{"formula": "gas-phase reaction Ba(iPr-fmd)2 → Ba(iPr-fmd) + iPr-fmd", "case": "iPr-fmd: N,N'-diisopropylformamidinato", "xc": "PBE0-D3(BJ)", "shortest Ba-N distance to the leaving ligand in the reactant [Å]": 2.590, "longest Ba-N distance to the leaving ligand in the reactant [Å]": 2.674, "total Wiberg-Mayer bond order to the leaving ligand": 0.34, "Bader charge on the leaving ligand in the reactant [e]": -0.80, "electronic dissociation energy to unrelaxed fragments [kJ/mol]": 408}
{"formula": "gas-phase reaction Ba(Me-amd)2 → Ba(Me-amd) + Me-amd", "case": "Me-amd: N,N'-dimethylacetamidinato", "xc": "PBE0-D3(BJ)", "shortest Ba-N distance to the leaving ligand in the reactant [Å]": 2.630, "longest Ba-N distance to the leaving ligand in the reactant [Å]": 2.651, "total Wiberg-Mayer bond order to the leaving ligand": 0.31, "Bader charge on the leaving ligand in the reactant [e]": -0.81, "electronic dissociation energy to unrelaxed fragments [kJ/mol]": 391}